V₅RhZn₂ (space group P4̄m2) was studied in HSE, where its computed band gap equals 0.00 eV.

Within DFT-LDA, WCu (space group P4/mmm) is found to have a formation energy from the elements of 0.35 eV/atom.

Within r²SCAN, WMo2Cr (space group F-43m) (-2.25% biaxial strain in the (001) plane, other dimensions held) (remark: without LO-TO splitting) is found to have a highest Γ-point phonon frequency of 291 cm-1.

Within r²SCAN, BaAu₂P₄ (space group Fddd) is found to have a computed band gap of 0.46 eV.